Computed values

[r2SCAN] V3Si4Ge2 (C2): ΔH_f = -0.3 eV/atom
[r2SCAN] YNiIn (Pnma): ΔH_f = -0.5 eV/atom
[PBEsol] RbAgBr3 (I4/m): ΔH_f = -1.0 eV/atom
[r²SCAN+D3(BJ)] monoclinic C7H4Br2Se (P21/m, #11): ΔH_f = 0.1 eV/atom
[vdW-DF-cx] Pb2YNbO6 (C2/m) (remark: doubtful: it includes the strain energy of another functional's geometry): ΔH_f = -2.5 eV/atom
[r2SCAN] orthorhombic ScCoBC (Pmc21, #26): ΔH_f = -0.4 eV/atom
[WC] trigonal Ge2CuS3 (P-3m1, #164): ΔH_f = -0.3 eV/atom
[HSE06] orthorhombic In2Al2SbAs3 (Cmmm, #65) (remark: doubtful: it includes the strain energy of another functional's geometry): ΔH_f = -0.1 eV/atom
[LDA] orthorhombic SbNO2H6 (Cmmm, #65) (remark: doubtful: it includes the strain energy of another functional's geometry): ΔH_f = 0.3 eV/atom
[SOGGA] monoclinic RuAg2O2F4 (C2/m, #12) (remark: doubtful: it includes the strain energy of another functional's geometry): ΔH_f = -1.1 eV/atom
[r2SCAN] tetragonal Sr2Ir4CuSb3 (P-4m2, #115): ΔH_f = -0.5 eV/atom
[SevenNet-l3i5 (machine-learned potential)] trigonal LaBiCu2O4 (P-3m1, #164): ΔH_f = -1.6 eV/atom
[PBEsol] orthorhombic Na2PbI4 (Imma, #74), ordering with Imma symmetry, 46% of pairs unlike: ΔH_f = -1.1 eV/atom
[revTPSS] CaCu2Sn2 (P4/nmm) (remark: doubtful: it includes the strain energy of another functional's geometry): ΔH_f = -0.3 eV/atom
[MACE-MPA-0 (machine-learned potential)] hexagonal LaNiIn (P-62m, #189): ΔH_f = -0.5 eV/atom
[AM05] orthorhombic Ca2Ni2Cu (Immm, #71) (remark: doubtful: it includes the strain energy of another functional's geometry): ΔH_f = -0.1 eV/atom